{"compound": "a perfect crystal of fcc Cu", "system": "pulled normal to (310) at 0 K with the lateral lattice held and no shear, in its smallest cell, which allows no slip", "method": "r2SCAN meta-GGA", "remark": "not checked against measurements", "theoretical strength σth (maximum normal stress in tension) [GPa]": 24.0}
{"compound": "otherwise clean Si₀.₅Ge₀.₅(001)-(2×1) coherently strained to Si (−2.0% strain)", "system": "reaction H* + H* → H2(g) (recombinative desorption) at neighbouring atoms of two dimers in one row (Si-H and Si-H), 2.36 nm² cell", "method": "HSE06-D3(BJ)//r²SCAN+rVV10", "remark": "not checked against measurements; includes a rearrangement after desorption; its electronic state is in doubt; one random arrangement of the alloy", "energy of desorption of the gaseous product [eV]": -0.09}
{"compound": "the aqueous cleavage of the Si-As bond of SiH2(OH)-AsH2 (a cluster model of arsenic-doped silicon) by water", "system": "3 further explicit waters, in pure water, direct path with no adduct", "method": "LC-ωPBE-D3(BJ)/SMD//B3LYP-D4", "remark": "this method missed its lab check; the change with temperature is unreliable", "log10 of the pseudo-first-order Eyring rate constant per bond in s⁻¹ at 80 °C in pure water": -0.5, "log10 of the pseudo-first-order Eyring rate constant per bond in s⁻¹ at 160 °C in pure water": 0.7}
{"compound": "InGaZnO₄ in the amorphous state", "system": "Zn atom (with a share of the trapped electrons; neighbours O at 2.01, 2.02, 2.20 and 2.35 Å; nearest metal Zn at 2.38 Å; 4.31 Å from the defect) at interstitial H (charge -1; as a hydroxyl; nearest metals Zn at 2.5 Å, Ga at 2.7 Å, Zn at 2.7 Å, In at 2.8 Å and Zn at 2.8 Å)", "method": "r2SCAN meta-GGA", "remark": "not checked against measurements; a learned potential made the glass; metals trap two of the electrons, and in HSE06 such forms are almost never as stable as charge +1; includes a lasting rearrangement of the glass; without the cell's charged background, about 0.2 eV higher per unit of positive charge; with the core hole its sign may differ", "ΔEB(Zn 1s, initial state) with respect to the pristine-film Zn average [eV]": 0.66, "initial-state contribution to the Zn 1s binding energy shift, referenced to the same atom with no defect present [eV]": 0.72}
{"compound": "transition state of the gas-phase ligand metathesis of TiBr₄ with Al(C₂H₅)₃ yielding Ti(C₂H₅)Br₃ and Al(C₂H₅)₂Br", "system": "singlet path, step 1 of 2", "method": "ωB97X-D3(BJ)", "Ti–Br distance (bond broken in the reaction) [Å]": 2.38, "Ti–Br Mayer BO (bond cleaved in the reaction)": 1.01, "Al–C distance (bond broken in the reaction) [Å]": 1.99, "Al–C Mayer BO (bond cleaved in the reaction)": 0.95, "titanium–carbon distance for the bond that the reaction forms [Å]": 3.12, "titanium-carbon bond order from Mayer analysis for the bond that the reaction forms": 0.11}
{"compound": "MoCl₂(ad) → MoCl(ad) + Cl(ad) on β-Mo₂N(001) (Mo/N-terminated)", "method": "r²SCAN+rVV10//rev-vdW-DF2", "remark": "the same calculation in rev-vdW-DF2 missed its lab check", "Ea from the adsorbed reactant [eV]": 0.57}
{"compound": "molybdenum at the (10-13)[1-210] symmetric tilt grain boundary in hcp ruthenium", "system": "substituting for Ru 2.6 Å from the boundary plane, one solute atom per 0.67 nm²", "method": "r2SCAN meta-GGA", "remark": "this method missed its lab check", "segregation energy relative to a substitutional site in bulk Ru (negative = favorable segregation) [eV]": -0.01}
{"compound": "ZnO (zinc oxide)", "space_group": "P6₃mc", "system": "a-type threading dislocation, Burgers vector 1/3⟨11-20⟩, line along [0001], glide plane (1-100), core structure: 8 ring, dipole array with cores 18 Å apart", "method": "r2SCAN meta-GGA", "remark": "not checked against measurements", "θ_min (dislocation core) [deg]": 86, "maximum bond angle at the dislocation core [deg]": 135, "min. ΔV_Voronoi/V_bulk at the core [%]": -6.5, "max[(V_Voronoi − V_bulk)/V_bulk] over core atoms [%]": 8.7}